DFT results

rev-vdW-DF2 run on surface reaction Ni(CH2CHCH2)* + H* → Ni* + CH3CHCH2* on the Al-terminated NiAl(100) surface finished: r(Ni···C) of the scissile bond in the transition structure = 2.40 Å, C···H distance in the TS geometry (bond making) = 1.68 Å, transition-state imaginary-mode wavenumber with immobile slab atoms, sign dropped = 882 cm⁻¹, total net Bader charge of the adsorbed species in the TS geometry = -3.03 e, zero-point energy correction to the forward activation energy = -0.04 eV